Calculated properties

## near-interface oxygen interstitial in a-Al2O3/bixbyite-In2O3(001), 2.7 Å into the amorphous Al2O3 from interface 2, bonded to 1 Al + 1 In + 1 O at charge +2, bonded to 3 Al at charge -2
HISS results
remark: one site in one model; a metastable level in HSE06; the defect moves or rebonds away from this site; not converged with the cell's size; its depth differs with its charge; the same calculation in HSE06 missed its lab check
E(-1/-2) − E_V in bixbyite In2O3: 3.16 eV